DFT results

1. hexagonal ScRbTe2 (#194), neutral native Rb interstitial (Rb(i)), periodic cell with 32 atoms: HSE06 hybrid DFT theoretical largest gap near EF 1.673 eV, theoretical HOMO-LUMO energy gap ΔEHL 0.000 eV
2. Ni3Pt3Co, (010)-cut slab, around 7 Å in thickness, indices relative to the ordered structure's axes, outermost Pt exchanged for Au: HSEsol net magnetization 0.8 μB per atom
3. KAuTe2 (P4/mbm), Sb substituting for Te, 1 in 16: GW (G0W0 from r2SCAN) theoretical largest gap near EF 0.931 eV, theoretical HOMO-LUMO energy gap ΔEHL 0.931 eV
4. tetragonal AgAuScY (#99): r2SCAN+SOC near-Fermi-level density of states (DOS, window half-width ≈ 0.2 eV) 0.612 states/eV per atom, average Fermi velocity 4.763 10⁵ m/s
5. orthorhombic TiCrAgS4 (#24), Te at the S position (Te(S)) (next to 1 Ag, 2 Cr and 1 Ti), substitution level 1/16: PBEsol+DMFT largest paramagnetic-state d-shell local moment at long times 3.110 μ_B, max. d-shell μ_inst 3.340 μ_B
6. monoclinic Pt4MoHfSi6 (#6), Ge at the Si position (Ge(Si)) (next to 2 Hf, 2 Mo and 2 Pt), substitution level 1/12: HSE06 hybrid DFT substitution energy E_sub 0.5 eV
7. hexagonal-diamond Ge (P63/mmc), N substituting for Ge, 1 in 48: DFT (PBEsol) (remark: doubtful) substitution energy E_sub 1.9 eV
8. tetragonal VZn2AcN4 (#121): DFT (PBEsol) effective mass of electrons 0.87 m₀
9. trigonal TiZrHf4N6 (#143), neutral native N interstitial (N(i)), periodic cell with 36 atoms: optPBE-vdW near-Fermi-level density of states (DOS, window half-width ≈ 0.4 eV) 0.267 states/eV per atom
10. monoclinic Zr2Sc2N3 (#12): SevenNet-0 (machine-learned potential) E_form -1.6 eV atom⁻¹
11. tetragonal Bi3Mg4Rb4As (#107): DFT (PBEsol) direction-averaged hole mass mh (harmonic mean) 0.429 m₀, mixing energy relative to RbMgAs and RbMgBi in the P4/nmm structure 12.35 meV per atom
12. cubic CrKCs2Br6 (#225), (110) facet, 15.7 Å slab: HSE12 maximum spin magnetic moment on a single atom 3.037 μ_B
13. orthorhombic Cd2BeO3 (#36), (110) facet, 5.0 Å slab: SG4 electron affinity χ 4.0 eV
14. Au4CuInSn6 (R3), neutral Sn vacancy (site 1 of 2), 24-atom cell: DFT (PBEsol) near-Fermi-level density of states (DOS, window half-width ≈ 0.4 eV) 0.389 states/eV per atom
15. tetragonal SnTiMg2 (#123), Pb at the Mg position (Pb(Mg)), substitution level 1/16: r2SCAN meta-GGA unit-cell edge length a 4.254 Å, c lattice constant 4.417 Å, doped-site bond distance d_avg, averaged over the 12 nearest neighbours 3.076 Å, ΔV/V (per-atom volumes) 1.231 %
16. orthorhombic Ni3Pt6WMo2 (#65): r2SCAN+rVV10 near-Fermi-level density of states (DOS, window half-width ≈ 0.4 eV) 1.067 states/eV per atom